First-principles data

## Sc2Ir5B2Si (P4/mbm), point defect V_B^{×}, 40-atom host supercell
r2SCAN+SOC results
density of states within about 0.4 eV of the Fermi level: 0.240 states/eV per atom